HSE06 ΔSCF on r2SCAN geometries predicts that an O atom (of a hydroxyl; neighbours Ga at 1.83 Å (which has 4 O), Ga at 2.06 Å (5 O); H at 0.973 Å; 0.97 Å from the defect) at interstitial H (charge +1; as a hydroxyl; nearest metals Ga at 2.4 Å, Zn at 2.6 Å, Ga at 2.6 Å, Zn at 3.1 Å and Ga at 3.1 Å) in non-crystalline Ga-Zn oxide of metal composition Ga:Zn = 5:1 (remark: a learned potential made the glass; includes a lasting rearrangement of the glass; without the cell's charged background, about 0.2 eV higher per unit of positive charge) has an O 1s BE shift vs. mean O BE of the defect-free film of 1.46 eV.

ωB97X-D3(BJ) gives the post-reaction complex of the gas-phase ligand exchange Co(acac)2 + BCl3 → Co(acac)Cl + BCl2OC(CH3)(CHC(CH3)(O)) (quartet; acac: acetylacetonate) a relative entropy at 298 K and 1 bar (vs. separated reactants) of -168.5 J/(mol K), a length of the additional Co-Cl bond between the two reactants of 2.41 angstrom, a Co–Cl Mayer BO (additional inter-reactant bond) of 0.43, a Σq_Hirshfeld (atoms of reactant 1) of 0.40 e and a fragment spin population of reactant 1 of 2.85.

TASK predicts that C_i near the a-Al2O3/a-InGaZn4O7 interface (interface 1, 1.8 Å into a-InGaZn4O7, charge +4: bonded to 3 O, charge 0: bonded to 1 O + 2 Zn) (remark: one site in one model; a metastable level in HSE06; the glass itself may hold the carrier; not converged with the cell's size; its depth differs with its charge; the same calculation in HSE06 missed its lab check) has an ε(+3/+2) − E_VBM, a-InGaZn4O7 of 0.27 eV.

r2SCAN on HSE06 geometries gives C on P's site next to Cd on In's site in zinc-blende InP (space group F-43m) (charge -1, spin 1/2, about C3v symmetry) a net unpaired spin on all carbon atoms combined of 0.67 electrons, a net unpaired spin on all cadmium atoms combined of 0.05 electrons, a net unpaired spin on all indium atoms combined of 0.01 electrons and a net unpaired spin on all phosphorus atoms combined of 0.28 electrons.